Computed values

compound	system	method	remark	Al solution energy referenced to α-Al2O3 and m-HfO2 [eV per Al]
a free-standing (101) film of 6 cation layers cut from tetragonal (P42/nmc) HfO2	indexed on a 3.6 × 3.6 × 5.2 Å cell, with 2 H2O taken up on each face, doped with 2 Al for Hf and 1 O vacancy per 45 Å² cell, dopants in the middle layers	LDA on r2SCAN+rVV10 geometries	not checked against measurements	0.607